compound; symmetry; system; method; remark; N(E) within ~0.2 eV of EF [states/eV per atom]
tetragonal SrMgAu₅; No. 119; (1 0 0) facet, t_film = 3.6 Å; r²SCAN; doubtful; 0.361